Computed values

Within ωB97M-V//r2SCAN+rVV10, O2 adsorbed on β-Si3N4(0001) with 6.0 Si-H and 6.0 NH per nm² (coverage 0.67 per nm², reacted: O2H (with H from the surface, on Si)) (remark: not checked against measurements; other products may be lower) is found to have an energy change on reactive adsorption of the gas-phase molecule (negative if exothermic) of -2.65 eV.